First-principles data

| compound | space group | case | method | remark | calculated band gap [eV] |
|---|---|---|---|---|---|
| Sc2Pd2Sn | P4/mbm | (100) surface, 11.2 Å film | rev-vdW-DF2 | - | 0.00 |
| Ta3Mo5 | I4mm | - | HSE06 | - | 0.00 |
| Mg3WN3 | Cmcm, no. 63 | (001) face, 6.6 Å film | r2SCAN | - | 0.00 |
| SrZnOTe | P63mc, no. 186 | (11-20) face, 4.2 Å film | HSE06 | - | 3.59 |
| MnAuAg | I4mm | (100) surface, 8.3 Å film | HSE06 | - | 0.00 |
| LiLa2TaO6 | R-3, no. 148 | (11-20) face, 8.5 Å film | HISS+SOC | doubtful: the cells may differ in a second way, such as a distortion that only some of them made, so their differences needn't come from the stated change | 5.78 |
| V3WRu2 | - | (010) slab, about 13 Å thick ({110} on the underlying cubic axes), with Mn for the outermost Ru | r2SCAN | - | 0.00 |
| MgScNi | P4/mmm | (110) surface, 4.5 Å film | HSEsol | - | 0.00 |